Relaxed structures from a DFT study of the reaction Rh(hfac)(CO)2* → Rh(hfac)(CO)* + CO* on Rh(111) precovered with 2.5 CH3 per nm²

They can include metastable forms and reference structures, such as a clean host or a free molecule. Learned potentials proposed many of the starting structures, and made any amorphous part.

A slab (C4H12Rh100), relaxed in rev-vdW-DF2 with the first 50 atoms held:
116
Lattice="13.4753 0 0 -6.7377 11.67 0 0 0 25" pbc="T T F"
Rh 0 1.556 6
Rh 2.695 1.556 6
Rh 5.39 1.556 6
Rh 8.085 1.556 6
Rh 10.78 1.556 6
Rh -1.347 3.89 6
Rh 1.348 3.89 6
Rh 4.043 3.89 6
Rh 6.738 3.89 6
Rh 9.433 3.89 6
Rh -2.695 6.224 6
Rh 0 6.224 6
Rh 2.695 6.224 6
Rh 5.39 6.224 6
Rh 8.085 6.224 6
Rh -4.043 8.558 6
Rh -1.347 8.558 6
Rh 1.348 8.558 6
Rh 4.043 8.558 6
Rh 6.738 8.558 6
Rh -5.39 10.892 6
Rh -2.695 10.892 6
Rh 0 10.892 6
Rh 2.695 10.892 6
Rh 5.39 10.892 6
Rh 1.348 0.778 8.2
Rh 4.043 0.778 8.2
Rh 6.738 0.778 8.2
Rh 9.433 0.778 8.2
Rh 12.128 0.778 8.2
Rh 0 3.112 8.2
Rh 2.695 3.112 8.2
Rh 5.39 3.112 8.2
Rh 8.085 3.112 8.2
Rh 10.78 3.112 8.2
Rh -1.347 5.446 8.2
Rh 1.348 5.446 8.2
Rh 4.043 5.446 8.2
Rh 6.738 5.446 8.2
Rh 9.433 5.446 8.2
Rh -2.695 7.78 8.2
Rh 0 7.78 8.2
Rh 2.695 7.78 8.2
Rh 5.39 7.78 8.2
Rh 8.085 7.78 8.2
Rh -4.043 10.114 8.2
Rh -1.347 10.114 8.2
Rh 1.348 10.114 8.2
Rh 4.043 10.114 8.2
Rh 6.738 10.114 8.2
Rh -0.002 0.013 10.374
Rh 2.692 0.003 10.353
Rh 5.389 0.003 10.357
Rh 8.087 0.001 10.356
Rh 10.786 0.007 10.358
Rh -1.341 2.338 10.388
Rh 1.335 2.331 10.37
Rh 4.037 2.346 10.378
Rh 6.74 2.34 10.36
Rh 9.44 2.339 10.361
Rh -2.688 4.66 10.371
Rh -0.009 4.659 10.37
Rh 2.688 4.662 10.365
Rh 5.391 4.671 10.357
Rh 8.089 4.678 10.374
Rh -1.35 6.996 10.356
Rh 1.355 6.99 10.377
Rh 4.045 7 10.363
Rh 6.738 6.992 10.387
Rh 9.426 6.992 10.376
Rh -2.699 9.331 10.36
Rh 0.001 9.332 10.357
Rh 2.697 9.335 10.357
Rh 5.395 9.336 10.361
Rh 8.083 9.335 10.359
Rh 5.396 1.546 12.529
Rh 8.086 1.544 12.528
Rh 10.773 1.546 12.524
Rh 2.707 1.551 12.52
Rh 1.326 3.875 12.524
Rh 6.757 3.864 12.522
Rh 9.427 3.877 12.518
Rh -2.693 6.233 12.519
Rh 0.008 6.235 12.524
Rh -4.037 8.566 12.528
Rh -1.343 8.562 12.526
Rh 1.35 8.563 12.527
Rh 4.043 8.59 12.525
Rh 6.739 8.563 12.526
Rh -5.383 10.881 12.523
Rh -2.691 10.886 12.526
Rh 0.001 10.889 12.525
Rh 2.691 10.891 12.528
Rh 5.382 10.882 12.527
Rh 0.012 1.534 12.646
Rh -1.354 3.908 12.647
Rh 4.047 3.87 12.571
Rh 2.686 6.233 12.571
Rh 5.401 6.23 12.561
Rh 8.09 6.223 12.654
C 4.034 5.449 14.207
H 4.037 4.412 14.637
H 3.133 5.96 14.641
H 4.923 5.972 14.644
C 0.153 1.248 14.71
C -1.55 4.165 14.71
C 8.087 6.184 14.738
H 0.666 0.306 14.958
H -2.025 5.126 14.962
H 12.605 1.231 15.114
H 0.718 2.097 15.121
H 11.316 3.336 15.098
H -0.537 4.133 15.138
H 7.631 5.243 15.083
H 9.126 6.246 15.093
H 7.515 7.047 15.109
